DFT results

HfZr5S2Se10 in P1 by HSE06+D3 => average distance from Hf to its 6 nearest neighbors 2.640 Å
hafnium tetrachloride (HfCl₄) in P2/c, no. 13 by r2SCAN+D3(BJ) => average distance from Hf to its 6 nearest neighbors 2.468 Å
HfRe₂S₃Se₂Te in Cm, no. 8 by r2SCAN+rVV10 => average distance from Hf to its 6 nearest neighbors 2.586 Å, average distance from Re to its 6 nearest neighbors 2.501 Å
HfSnO4 in Pnc2 by hybrid DFT (HSE06) => average distance from Hf to its 6 nearest neighbors 2.085 Å